Calculated properties

[r²SCAN+rVV10] bare TiN(100) following iodine adsorption, 1.4 × 10¹⁴ cm⁻² I added, 0.71 nm² cell (remark: from a provisional projection): mean I-Ti ICOHP (added I bonded to 1 Ti) = -2.84 eV, mean I-Ti bond order ICOBI (added I bonded to 1 Ti) = 0.62